Pt/a-ZrO2/Pt junction with (111)-oriented electrodes, Zr atom (bonded to 6 O at 1.99 to 2.43 Å and 1 Pt at 3.26 Å; 2.9 Å into the amorphous ZrO2 from the electrode's outer plane) in a stack
functional: r²SCAN ΔSCF
remark: atoms' shifts narrowly missed their lab check; one small model of the interface; the oxide's binding energies are probably too high
Fermi-referenced Zr 3d binding energy of the solid minus the vacuum-referenced value for ZrF4 gas: -10.13 eV

monoclinic ZrO2(010) sandwiched between TiN(001) electrodes with an excess of 5.5 O atoms/nm², Zr atom (bonded to 8 O at 2.08 to 2.51 Å; 2.1 Å from the defect's centre; 3.1 Å into the monoclinic ZrO2(010) from the electrode's outer plane) at an O vacancy (2.0 Å into the monoclinic ZrO2(010) from the electrode's outer plane) in a stack
functional: r²SCAN ΔSCF
remark: atoms' shifts narrowly missed their lab check; one small model of the interface; includes a wider rearrangement of the stack; atoms move off their sites; the defect has rebonded away from its first site; a final state screened by an electron from the metal, up to 1 eV under the poorly screened one; the oxide's binding energies are probably too high
Fermi-referenced Zr 3d binding energy of the solid minus the vacuum-referenced value for ZrF4 gas: -8.86 eV